DFT results

Zr3SnC4 in P-43m was studied in WC (remark: doubtful: it includes the strain energy of another functional's geometry), where its E_mix (ref. ZrC and SnC, both F-43m) equals 80.2 meV per atom.